Computed values

r2SCAN+rVV10 gives the reaction Si-O + NH3 → Si-NH2 + H-O of one molecule with one Si-O bond in vitreous TiSi$_{2}$O$_{6}$ (TS structure for a 1.61 Å scissile bond chosen as representative, where the attacked silicon has 4 O ligands and the leaving oxygen binds 2 Si at 134° to the bond) (remark: a learned potential made the glass; other bonds change too; the attacked bond doesn't fully break) a net atomic charge on the attacked Si (Bader) of 3.19 e, a partial charge (Bader) on the leaving O of -1.55 e, a partial charge (Bader) on the molecule's N of -1.40 e and a Bader charge of the transferred hydrogen of 0.69 e. r2SCAN+rVV10 predicts that the reaction Si-H + NH3 → Si-NH2 + H2 of one molecule with one Si-H bond in hydrogenated amorphous silicon (a-Si:H) containing 10% hydrogen (H$_{12}$Si$_{108}$ supercell) (at one 1.5 Å bond picked as typical, with the attacked Si bonded to H at 1.50, Si at 2.35, Si at 2.36 and Si at 2.36 Å, and the leaving H to 1 Si, at the transition state) (remark: a learned potential made the glass; the highest of 2 saddles) has a net atomic charge on the attacked Si (Bader) of 0.46 e, a partial charge (Bader) on the leaving H of -0.44 e, a partial charge (Bader) on the molecule's N of -1.53 e and a Bader charge of the transferred hydrogen of 0.33 e.